{"compound": "cristobalite-like GeSe₂", "space_group": "I4̄2d", "system": "Mo at an interstitial site (Moᵢ)", "method": "DD-RSH-CAM", "remark": "a lower state may be missing; less sure for a partly filled d or f shell; this method missed its lab check", "transition level above valence band (+3/+2) [eV]": 0.74, "transition level below conduction band (+3/+2) [eV]": 2.11, "transition level above valence band (+2/+1) [eV]": 1.55, "transition level below conduction band (+2/+1) [eV]": 1.30, "transition level above valence band (+1/-3) [eV]": 1.96, "transition level below conduction band (+1/-3) [eV]": 0.89}
{"compound": "monoclinic ZrO₂", "space_group": "P2₁/c", "system": "Sc-for-Zr substitution adjacent to a Nb-for-Zr substitution (Sc_Zr–Nb_Zr), most stable geometry for each charge state", "method": "DD-r2SCAN", "remark": "not checked against measurements", "transition level above valence band (0/-1) [eV]": 4.40, "pressure coefficient of the transition level's height above the valence band (0/-1) [meV/GPa]": 23, "pressure coefficient of the transition level's depth below the conduction band (0/-1) [meV/GPa]": -21}
{"compound": "a vacancy of Mo beside O on Se's site in free-standing monolayer 2H-MoSe2", "method": "HSE06", "remark": "a charge is only barely stable; such values missed their lab check", "transition level above valence band (+1/0) [eV]": 0.14, "transition level below conduction band (+1/0) [eV]": 1.83, "transition level relative to the vacuum level (+1/0) [eV]": -5.58, "transition level above valence band (-1/-2) [eV]": 1.93, "transition level below conduction band (-1/-2) [eV]": 0.04, "transition level relative to the vacuum level (-1/-2) [eV]": -3.79}
{"compound": "cubic ordered Mg₀.₁₂₅Zn₀.₈₇₅Se", "space_group": "F4̄3m", "system": "In-for-Mg substitution (In_Mg), ordered alloy", "method": "DD-RSH-CAM + a hydrogenic model with r2SCAN's band mass", "remark": "this method missed its lab check", "transition level above valence band (+1/0) [eV]": 3.18, "transition level below conduction band (+1/0) [eV]": 0.02}